Computed values

Task: estimate the HSE06 on r²SCAN geometries result for an O atom (bonded to 2 In and 1 Zn; 3.06 Å from the defect) at an O vacancy holding two H (charge +2; as one H on metal and a hydroxyl; the missing O was bonded to 2 In and 1 Ga; nearest metals Ga at 1.8 Å, In at 2.3 Å, In at 2.4 Å, Zn at 3.4 Å and Zn at 3.7 Å) in amorphous In-Ga-Zn oxide (In:Ga:Zn = 5:1:6) (remark: such values missed their lab check; a learned potential made the glass).
Answer: ¹⁷O quadrupolar coupling constant C_Q 6.62 MHz

Task: estimate the HSE06 on r²SCAN geometries result for an O atom (bonded to 1 In and 2 Ga at 1.88 to 2.08 Å) in amorphous InGaZnO_x (In/Ga/Zn molar ratio 2/3/1) (defect-free, quenched sample 4) (remark: such values missed their lab check; a learned potential made the glass).
Answer: ¹⁷O quadrupolar coupling constant C_Q 5.37 MHz

Q: What does HSE06 on r²SCAN geometries give for an O atom (neighbours Ga at 1.91 Å (which has 4 O), Zn at 2.01 Å (5 O), Zn at 2.03 Å (4 O), Zn at 2.09 Å (4 O); 3.14 Å from the defect) at an O vacancy holding two H (charge 0; as two H on metals; the missing O was bonded to 2 Ga and 1 Zn; nearest metals Ga at 1.7 Å, Ga at 2.9 Å, Ga at 3.1 Å, Zn at 3.6 Å and Ga at 3.7 Å) in amorphous GaZnO_x (Ga/Zn = 1/1) (remark: such values missed their lab check; a learned potential made the glass; includes a lasting rearrangement of the glass)?
A: The ¹⁷O quadrupolar coupling constant C_Q is 2.57 MHz and the asymmetry ηQ of the quadrupole coupling tensor is 0.86.

Q: What does r²SCAN give for an O atom (bonded to 3 In and 1 Zn; 3.03 Å from the defect) at interstitial H (charge -1; as a hydroxyl; nearest metals Zn at 2.1 Å, Zn at 2.4 Å, In at 2.7 Å, In at 2.8 Å and In at 2.9 Å) in amorphous InZnO_x (In/Zn = 2/1) (remark: such values missed their lab check; a learned potential made the glass; it may ionize in a larger cell; metals trap two of the electrons, and in HSE06 such forms are almost never as stable as charge +1)?
A: The ¹⁷O quadrupolar coupling constant C_Q is 1.84 MHz and the asymmetry ηQ of the quadrupole coupling tensor is 0.27.

Task: estimate the LAK on r²SCAN geometries result for an O atom (bonded to 2 Ga and 2 Zn; 3.76 Å from the defect) at an O vacancy with one H 4.8 Å away (charge -1; as H on metal; the missing O was bonded to 1 In and 2 Zn; the metals nearest to the vacant site are In at 1.4 Å, Zn at 2.0 Å, Zn at 2.5 Å, Zn at 3.1 Å and Zn at 3.3 Å) in amorphous InGaZnO_x (In/Ga/Zn molar ratio 1/1/2) (remark: such values missed their lab check; a learned potential made the glass; metals trap two of the electrons, and in HSE06 such forms are almost never as stable as charge +1).
Answer: ¹⁷O quadrupolar coupling constant C_Q 2.98 MHz

Task: estimate the HSE06 on r²SCAN geometries result for an O atom (bonded to 1 In, 1 Ga and 2 Zn; to 1 In, 1 Ga and 3 Zn without the defect; 3.08 Å from the defect) at interstitial H (charge -1; as a hydroxyl; nearest metals Zn at 2.5 Å, In at 2.7 Å, Zn at 2.7 Å, Zn at 2.8 Å and In at 3.1 Å) in amorphous InGaZnO_x (In/Ga/Zn molar ratio 2/1/3) (remark: such values missed their lab check; a learned potential made the glass; metals trap two of the electrons, and in HSE06 such forms are almost never as stable as charge +1; includes a lasting rearrangement of the glass).
Answer: ¹⁷O quadrupolar coupling constant C_Q 2.50 MHz

Q: What does LAK on r²SCAN geometries give for an O atom (bonded to 3 In; 2.90 Å from the defect) at interstitial H (charge -1; as H on metal; nearest metals In at 1.9 Å, In at 1.9 Å, In at 3.2 Å, In at 3.2 Å and In at 3.5 Å) in amorphous InZnO_x (In/Zn = 5/1) (remark: such values missed their lab check; a learned potential made the glass; usually not the lowest form at this charge; includes a lasting rearrangement of the glass)?
A: The ¹⁷O quadrupolar coupling constant C_Q is 2.66 MHz.

Q: What does r²SCAN give for an O atom (bonded to 1 In and 2 Ga; 2.73 Å from the defect) at an O vacancy (charge 0; the missing O was bonded to 3 In and 1 Ga; nearest metals In at 1.7 Å, Ga at 1.8 Å, In at 2.2 Å, In at 2.6 Å and Ga at 3.0 Å) in amorphous InGaO_x (In/Ga = 1/1) (remark: such values missed their lab check; a learned potential made the glass)?
A: The ¹⁷O quadrupolar coupling constant C_Q is 5.84 MHz and the asymmetry ηQ of the quadrupole coupling tensor is 0.53.